First-principles data

| Compound | Space group | Case | Method | Remark | Result |
|---|---|---|---|---|---|
| Cd2Zn2S3Te | R3m | -3% biaxial strain in the (0001) plane, other dimensions held | r²SCAN+D4 | - | strain-induced change in total energy 19.18 meV/atom; mean in-plane stress σ_∥ (positive = tensile) -4.517 GPa |
| ordered Sc0.75Al0.25N | R-3m, No. 166 | biaxial ε_∥ = +2%, (0001) plane | PBEsol | - | strain-induced change in total energy 12.74 meV/atom; mean in-plane stress σ_∥ (positive = tensile) 9.742 GPa |
| GaAl5SbAs5 | P3m1, No. 156 | biaxial ε_∥ = -1.5%, (0001) plane | SevenNet-0 (machine-learned potential) | - | strain-induced change in total energy 4.260 meV/atom; mean in-plane stress σ_∥ (positive = tensile) -1.887 GPa |
| BaNiF6 | R-3m, No. 166 | ε_[1-100] = +1%, uniaxial | vdW-DF3-opt2 | - | strain-induced change in total energy 0.305 meV/atom; axial stress under uniaxial loading (tensile positive) 0.696 GPa |
| CaF2-type CoSi2 | - | -3% axial strain along [111] at fixed cross-section | GFN1-xTB (tight binding) | - | strain-induced change in total energy 10.33 meV/atom; axial stress under uniaxial loading (tensile positive) -8.474 GPa |
| ordered In0.75Ga0.25P0.75Sb0.25 | R3m, No. 160 | +3% axial strain along [1-100] at fixed cross-section | r²SCAN | - | strain-induced change in total energy 8.415 meV/atom; axial stress under uniaxial loading (tensile positive) 3.319 GPa |
| Mg3Zn4O7 | R3m, No. 160 | biaxial ε_∥ = +1%, (0001) plane | r²SCAN | - | strain-induced change in total energy 1.927 meV/atom; mean in-plane stress σ_∥ (positive = tensile) 2.593 GPa |
| Zr2N2Se | P63/mmc | +1% biaxial strain in the (0001) plane | PET-OMAD-S+D3(BJ) (machine-learned potential) | - | strain-induced change in total energy 3.180 meV/atom; mean in-plane stress σ_∥ (positive = tensile) 3.418 GPa |
| CdSiPBi | I212121, No. 24 | ε_[010] = +1.2%, uniaxial | PET-OMat-S (machine-learned potential) | - | strain-induced change in total energy 0.482 meV/atom; axial stress under uniaxial loading (tensile positive) 0.483 GPa |
| YTaAs | I4/mmm | +1.5% biaxial strain in the (001) plane | HSE06 | - | strain-induced change in total energy 7.818 meV/atom; mean in-plane stress σ_∥ (positive = tensile) 3.877 GPa |
| ordered CaZn0.5Cd1.5GaAl | C2, No. 5 | shear strain of +1.5% between the [001] and [010] directions | SevenNet-0 (machine-learned potential) | - | strain-induced change in total energy 0.181 meV/atom; shear stress 0.176 GPa |
| MnCo2Sn3 | Cmmm, No. 65 | biaxial ε_∥ = +2%, (100) plane | PET-OMat-S (machine-learned potential) | - | strain-induced change in total energy 9.333 meV/atom; mean in-plane stress σ_∥ (positive = tensile) 3.947 GPa |
| Föppl-structure LiO | - | ε_[11-20] = -0.5%, uniaxial | WC | - | strain-induced change in total energy 0.091 meV/atom; axial stress under uniaxial loading (tensile positive) -0.701 GPa |
| InAl2P2As | I-4m2, No. 119 | biaxial ε_∥ = -3%, (110) plane | PBEsol | - | strain-induced change in total energy 14.70 meV/atom; mean in-plane stress σ_∥ (positive = tensile) -3.520 GPa |
| Mg2AgGaTe4 | I-42m, No. 121 | +4.5% axial strain along [001] at fixed cross-section | LDA | - | strain-induced change in total energy 10.58 meV/atom; axial stress under uniaxial loading (tensile positive) 2.461 GPa |
| Na2LiRhCl6 | R3, No. 146 | ε_[0001] = +1.6%, uniaxial | MACE-MPA-0 (machine-learned potential) | - | strain-induced change in total energy 0.500 meV/atom; axial stress under uniaxial loading (tensile positive) 0.379 GPa |
| GaAl2N3 | P3m1 | -3% uniaxial strain along [0001], other dimensions held | MACE-MPA-0 (machine-learned potential) | - | strain-induced change in total energy 12.96 meV/atom; axial stress under uniaxial loading (tensile positive) -12.90 GPa |
| In3GaAl2N6 | P3m1, No. 156 | (0001)-plane biaxial strain: +2.4%, cell clamped out of plane | optPBE-vdW | - | strain-induced change in total energy 15.17 meV/atom; mean in-plane stress σ_∥ (positive = tensile) 7.258 GPa |
| CdSe | P42/mnm, No. 136 | shear strain of +1.2% between the [110] and [001] directions | SCAN | - | strain-induced change in total energy -0.365 meV/atom; shear stress 0.134 GPa |
| rutile SnO2 | - | shear strain of +3% between the [001] and [110] directions | MS2 | - | strain-induced change in total energy 3.266 meV/atom; shear stress 2.870 GPa |
| BaSi2 | P6/mmm, No. 191 | biaxial ε_∥ = -3%, (11-20) plane | LDA | doubtful | strain-induced change in total energy 13.38 meV/atom |
| Mg4CdZnO6 | P-3m1, No. 164 | ε_[0001] = -0.8%, uniaxial | r²SCAN | - | strain-induced change in total energy 0.642 meV/atom; axial stress under uniaxial loading (tensile positive) -2.392 GPa |
| In2Al5As4P3 | R3m, No. 160 | biaxial ε_∥ = -0.5%, (0001) plane | PET-OMAD-S (machine-learned potential) | - | strain-induced change in total energy 0.511 meV/atom; mean in-plane stress σ_∥ (positive = tensile) -0.721 GPa |
| ordered In0.5Al0.5Sb | P-4m2, No. 115 | (001)-plane biaxial strain: +2%, cell clamped out of plane | PET-OMAD-S (machine-learned potential) | - | strain-induced change in total energy 8.294 meV/atom; mean in-plane stress σ_∥ (positive = tensile) 1.960 GPa |
| theta-Al2O3 | C2/m, No. 12 | ε_[100] = +1.6%, uniaxial | PBEsol | - | strain-induced change in total energy 1.305 meV/atom; axial stress under uniaxial loading (tensile positive) 3.024 GPa |
| HfRuIrAl | F-43m, No. 216 | ε_[111] = -1%, uniaxial | LDA | - | strain-induced change in total energy 1.479 meV/atom; axial stress under uniaxial loading (tensile positive) -3.518 GPa |
| wurtzite MgSe | P63mc | +2% biaxial strain in the (0001) plane, other dimensions held | LDA | - | strain-induced change in total energy 7.264 meV/atom; mean in-plane stress σ_∥ (positive = tensile) 2.133 GPa |
| 1T-SnSSe | - | ε_[11-20] = +3%, uniaxial | r²SCAN+rVV10 | - | strain-induced change in total energy 6.857 meV/atom; axial stress under uniaxial loading (tensile positive) 2.912 GPa |
| Ga3AlNAs3 | Pm, No. 6 | biaxial ε_∥ = +1%, (001) plane | r²SCAN | - | strain-induced change in total energy 2.265 meV/atom; mean in-plane stress σ_∥ (positive = tensile) 1.859 GPa |
| B19 TiPt | Pmma, No. 51 | shear strain of +2.25% between the [100] and [010] directions | PET-OMat-S (machine-learned potential) | - | strain-induced change in total energy 1.429 meV/atom; shear stress 1.317 GPa |
| ordered In0.5Al0.5N | R3m, No. 160 | biaxial ε_∥ = +1.6%, (10-10) plane | PBEsol+D3 | - | strain-induced change in total energy 6.079 meV/atom; mean in-plane stress σ_∥ (positive = tensile) 4.659 GPa |
| B2NP | Pmc21, No. 26 | biaxial ε_∥ = -1.2%, (100) plane | GAM | - | strain-induced change in total energy 5.222 meV/atom; mean in-plane stress σ_∥ (positive = tensile) -7.728 GPa |